Computed values

PBE0-D3(BJ)//ωB97X-D3(BJ) run on the gas-phase dissociative electron attachment e⁻ + SnMeI2 → SnMeI⁻ + I (remark: not checked against measurements) finished: thermochemical threshold energy at 0 K = 0.16 eV
PBE0-D3(BJ)//ωB97X-D3(BJ) run on gas-phase dissociative electron attachment e⁻ + IrMe(CO)3 → Ir(CO)3 + CH3⁻ (remark: not checked against measurements) finished: thermochemical threshold energy at 0 K = 2.81 eV
r2SCAN-D4//ωB97X-D3(BJ) run on gas-phase ion-pair formation e⁻ + BH(OMe)2 → B(OMe)2⁺ + H⁻ + e⁻ (remark: not checked against measurements) finished: thermochemical threshold energy at 0 K = 9.84 eV
ωB97M-V//ωB97X-D3(BJ) run on SnHBr₂⁺ formation from gas-phase SnHBr₃ (e⁻ + SnHBr₃ → SnHBr₂⁺ + Br + 2e⁻) (remark: not checked against measurements) finished: thermochemical threshold energy at 0 K = 11.04 eV
ωB97M-V//ωB97X-D3(BJ) run on gas-phase ion-pair formation e⁻ + BH2Et → BHEt⁺ + H⁻ + e⁻ (remark: not checked against measurements) finished: thermochemical threshold energy at 0 K = 10.43 eV
PBE0-D3(BJ)//ωB97X-D3(BJ) run on gas-phase O⁺ formation via e⁻ + SO → S + O⁺ + 2e⁻ (remark: not checked against measurements) finished: thermochemical threshold energy at 0 K = 19.23 eV
CCSD(T)//ωB97X-D3(BJ) run on gas-phase ion-pair formation e⁻ + PCl2(OiPr) → PCl2⁻ + OiPr⁺ (rearranged) + e⁻ (remark: not checked against measurements) finished: thermochemical threshold energy at 0 K = 7.94 eV
r2SCAN-D4//ωB97X-D3(BJ) run on the gas-phase dissociative ionization e⁻ + FeBr(CO) → Fe(CO) + Br⁺ + 2 e⁻ (remark: not checked against measurements; a ground state's spin is unsure) finished: thermochemical threshold energy at 0 K = 16.12 eV
ωB97M-V//ωB97X-D3(BJ) run on gas-phase dissociative electron attachment e⁻ + SeHEt → SeH + C2H5⁻ (remark: not checked against measurements) finished: thermochemical threshold energy at 0 K = 2.82 eV
ωB97M-V//ωB97X-D3(BJ) run on dissociative electron ionisation of isolated B(SiCl₃)Cl₂ (products: BCl₂, SiCl₃⁺, 2 e⁻) (remark: not checked against measurements) finished: thermochemical threshold energy at 0 K = 11.58 eV
PBE0-D3(BJ)//ωB97X-D3(BJ) run on gas-phase dissociative electron attachment e⁻ + Hdmap → (CH3)2NCH2CHCH3⁻ + OH, parent molecule: 1-dimethylamino-2-propanol (remark: not checked against measurements) finished: thermochemical threshold energy at 0 K = 4.00 eV
ωB97M-V//ωB97X-D3(BJ) run on the gas-phase dissociative ionization e⁻ + Al(OH)2 → Al(OH) + OH⁺ + 2 e⁻ (remark: not checked against measurements) finished: thermochemical threshold energy at 0 K = 16.14 eV
ωB97M-V//ωB97X-D3(BJ) run on dissociative electron attachment to gas-phase RuHF₃ yielding RuHF₂⁻ + F (remark: not checked against measurements; a ground state's spin is unsure) finished: thermochemical threshold energy at 0 K = 1.17 eV
ωB97M-V//ωB97X-D3(BJ) run on gas-phase dissociative ionization e⁻ + CH2=NH → CH2⁺ + NH + 2 e⁻, parent molecule: methanimine finished: thermochemical threshold energy at 0 K = 17.02 eV
ωB97M-V//ωB97X-D3(BJ) run on the gas-phase ion-pair formation e⁻ + SiH2(NMe2)2 → SiH(NMe2)2⁺ + H⁻ + e⁻ (remark: not checked against measurements) finished: thermochemical threshold energy at 0 K = 8.52 eV
r2SCAN-D4//ωB97X-D3(BJ) run on gas-phase dissociative electron attachment e⁻ + GeMe2(vinyl) → GeMe(vinyl) + CH3⁻ (remark: not checked against measurements) finished: thermochemical threshold energy at 0 K = 2.14 eV
ωB97M-V//ωB97X-D3(BJ) run on gas-phase dissociative ionization e⁻ + Co(MeCp)H → Co(MeCp)⁺ + H + 2 e⁻ (remark: not checked against measurements) finished: thermochemical threshold energy at 0 K = 9.57 eV
CCSD(T)//ωB97X-D3(BJ) run on the gas-phase ion-pair formation e⁻ + CF3COOH → CF3CO2⁺ (as loosely held pieces) + H⁻ + e⁻, parent molecule: trifluoroacetic acid (remark: not checked against measurements) finished: thermochemical threshold energy at 0 K = 11.63 eV
r2SCAN-D4//ωB97X-D3(BJ) run on the gas-phase dissociative ionization e⁻ + V(NMe2) → V + NMe2⁺ + 2 e⁻ (remark: not checked against measurements; a ground state's spin is unsure; the ion is taken intact, though it has a lower isomer) finished: thermochemical threshold energy at 0 K = 12.10 eV
r2SCAN-D4//ωB97X-D3(BJ) run on gas-phase dissociative ionization e⁻ + AlCpCl → AlCp⁺ + Cl + 2 e⁻ (remark: not checked against measurements) finished: thermochemical threshold energy at 0 K = 10.41 eV
r2SCAN-D4//ωB97X-D3(BJ) run on loss of F⁻ from CFI₂ on gas-phase electron attachment to leave neutral CI₂ (remark: not checked against measurements) finished: thermochemical threshold energy at 0 K = 1.17 eV
PBE0-D3(BJ)//ωB97X-D3(BJ) run on gas-phase dissociative ionization e⁻ + WOCl4(OMe2) → WCl4(OMe2) + O⁺ + 2 e⁻ (remark: not checked against measurements) finished: thermochemical threshold energy at 0 K = 19.64 eV
CCSD(T)//ωB97X-D3(BJ) run on gas-phase dissociative ionization e⁻ + Mo(CO)(CNMe) → Mo(CO) + CNMe⁺ + 2 e⁻, CNMe: methyl isocyanide (remark: not checked against measurements; some of this molecule's thresholds have a large triples correction; a ground state's spin is unsure) finished: thermochemical threshold energy at 0 K = 13.05 eV
r2SCAN-D4//ωB97X-D3(BJ) run on Ir(CO)₃⁺ + CO + 2e⁻ channel in electron ionization of gas-phase Ir(CO)₄ (remark: not checked against measurements) finished: thermochemical threshold energy at 0 K = 9.59 eV